{"compound": "triclinic AgSnF6", "space_group": "P-1", "method": "HSEsol", "calculated band-gap energy [eV]": 2.87}
{"compound": "zinc-blende GaP", "method": "r2SCAN+rVV10", "calculated band-gap energy [eV]": 1.78, "lab value": "band gap = 2.25 eV (p-type)"}
{"compound": "Sr3CoN3", "space_group": "P63/m", "method": "r2SCAN meta-GGA", "calculated band-gap energy [eV]": 0.27}
{"compound": "tetragonal Rb3MgH5", "space_group": "I4/mcm", "method": "HSE06 hybrid DFT", "calculated band-gap energy [eV]": 4.02}
{"compound": "cubic Hf3ZnN", "space_group": "Pm-3m", "method": "r2SCAN+rVV10", "calculated band-gap energy [eV]": 0.00}
{"compound": "HfSnO4", "space_group": "P2/c", "method": "TASK", "calculated band-gap energy [eV]": 5.14}
{"compound": "post-titanite CaGe2O5", "method": "r2SCANh", "calculated band-gap energy [eV]": 4.79}
{"compound": "BiGaO3", "space_group": "Pcca", "method": "r2SCANh", "calculated band-gap energy [eV]": 3.11}
{"compound": "orthorhombic Gd2(CN2)NBr", "space_group": "Cmmm", "method": "HSE06 hybrid DFT", "calculated band-gap energy [eV]": 2.76}
{"compound": "monoclinic BiScO4", "space_group": "P2/c", "method": "HSEsol", "calculated band-gap energy [eV]": 2.89}
{"compound": "orthorhombic Ag2SnTe2S", "space_group": "Cmc2_1", "method": "HSE06 hybrid DFT", "calculated band-gap energy [eV]": 0.58}
{"compound": "zinc-blende BeSe", "method": "r2SCAN+rVV10", "calculated band-gap energy [eV]": 3.06, "lab value": "band gap = 4.0 eV"}
{"compound": "tetragonal ordered CdSn0.5Ge0.5P2", "space_group": "I-4", "method": "r2SCAN+rVV10", "calculated band-gap energy [eV]": 1.04}
{"compound": "wurtzite-stannite Cu2HgSiSe4", "method": "HSE06 hybrid DFT", "calculated band-gap energy [eV]": 1.05}
{"compound": "monoclinic ordered MgSiAs1.5P0.5", "space_group": "C2", "method": "r2SCAN meta-GGA", "calculated band-gap energy [eV]": 1.53}
{"compound": "monoclinic KYSiS4", "space_group": "P2_1", "method": "r2SCAN meta-GGA", "calculated band-gap energy [eV]": 3.24}
{"compound": "Ho2C2Te", "space_group": "C2/c", "method": "r2SCAN meta-GGA", "remark": "4f levels left out", "calculated band-gap energy [eV]": 0.00}
{"compound": "monoclinic KSi6O2N7", "space_group": "Cm", "method": "HSE06 hybrid DFT", "calculated band-gap energy [eV]": 5.63}
{"compound": "huntite-type ErAl3(BO3)4", "method": "r2SCAN meta-GGA", "remark": "4f levels left out", "calculated band-gap energy [eV]": 6.37}
{"compound": "ordered inverse spinel Zn2TiO4", "method": "r2SCAN meta-GGA", "calculated band-gap energy [eV]": 2.79, "lab value": "Zn2TiO4 (cubic inverse spinel, Fd-3m): optical gap = 3.44 eV (direct Tauc plot, phase assigned within multiphase powder, diffuse reflectance Tauc plot)"}
{"compound": "karrooite (MgTi2O5)", "method": "HSE06 hybrid DFT", "calculated band-gap energy [eV]": 4.49, "lab value": "band gap = 3.6 eV (298 K)"}
{"compound": "monoclinic LuP3O9", "space_group": "Cc", "method": "HSE06 hybrid DFT", "calculated band-gap energy [eV]": 7.67}
{"compound": "Mg30CdZnO32", "space_group": "P4/mmm", "method": "r2SCAN meta-GGA", "calculated band-gap energy [eV]": 4.76}
{"compound": "monoclinic YNbO2(SeO3)2", "space_group": "P2_1/c", "method": "HSE06 hybrid DFT", "calculated band-gap energy [eV]": 5.18}